Calculated properties

DFT-r2SCAN predicts that AlF3 [Im-3] has a mean vibrational wavenumber of the Al sublattice of 467 cm^-1 and a mean vibrational wavenumber of the F sublattice of 359 cm^-1.

r²SCAN+U and HSE06 predicts that VO2 [C2/m] has a strongest IR peak position of 547 cm^-1, an infrared intensity IIR of the strongest IR-active phonon of 2002 km/mol, a ΣI_IR of 4735 km/mol and a max. polar LO freq. of 923 cm^-1.

r²SCAN+SOC gives electron transport in C10H26IKN2O6 [P-1, #2] a peak relaxation-time-normalized power factor at 300 K of 8.4 ×10¹⁰ W/(m K² s), a peak relaxation-time-normalized power factor at 600 K of 12 ×10¹⁰ W/(m K² s) and a peak relaxation-time-normalized power factor at 900 K of 12 ×10¹⁰ W/(m K² s).

DFT-r2SCAN predicts that cordierite (Mg2Al4Si5O18) has an avg. on-site spring constant k of Mg of 161 N/m, an avg. on-site spring constant k of Al of 474 N/m, an avg. on-site spring constant k of Si of 781 N/m and an avg. on-site spring constant k of O of 367 N/m.